According to r²SCAN+U, trirutile Ta$_{2}$VO$_{6}$ has a maximum local moment m$_{max}$ of 2.15 Bohr magnetons, a saturation magnetic polarisation J$_{s}$ of 0.00 T and an energy of the lowest non-ferromagnetic order relative to the ferromagnetic state of -10 meV per magnetic atom. According to r²SCAN+rVV10, AlGeTe (space group R$\bar{3}$m) has a net magnetization of 0.00 μB/atom. According to DFT (r2SCAN), VCrGaC (space group P63mc) has a calculated E$_{g}$ of 0.00 eV. At the DFT (r2SCAN) level, FeRuP (space group Pnma) shows a density ρ of 8.00 g/cc, an energy relative to competing phases of 10 meV atom⁻¹, an atomization energy per atom of 5.20 eV per atom and a total DOS at the Fermi energy of 0.19 per eV per atom. At the DFT (r2SCAN) level, ScB$_{3}$O$_{6}$ (space group R3) shows a bulk modulus K of 122 GPa. According to hybrid DFT (HSE06), Tl2BaSnTe4 (space group I-42m) has a calculated E$_{g}$ (direct) of 1.00 eV. At the DFT (r2SCAN) level, Li$_{2}$AuCl (space group R$\bar{3}$m) shows a net magnetization of 0.00 μB/atom. At the DFT (r2SCAN) level, AgNi$_{2}$Cl$_{7}$ (space group P2/c) shows a net magnetization of 0.20 μB/atom. According to r²SCAN+U, Ag$_{3}$FeO$_{4}$ (space group C2/m) has a calculated E$_{g}$ of 0.29 eV. At the hybrid DFT (HSE06) level, sodium pentazolate (space group Cm) shows a calculated E$_{g}$ (direct) of 7.29 eV, a density ρ of 1.94 g/cc and an energy relative to competing phases of 134 meV atom⁻¹. According to r²SCAN+rVV10, barium dimolybdate (space group I4/mmm) has a density ρ of 5.76 g/cc, an energy relative to competing phases of 173 meV atom⁻¹, an atomization energy per atom of 5.76 eV per atom and a total DOS at the Fermi energy of 0.17 per eV per atom. At the r²SCAN+rVV10 level, CuMoCl$_{4}$ (space group R$\bar{3}$) (remark: the magnetic order is undecided) shows a net magnetization of 0.00 μB/atom.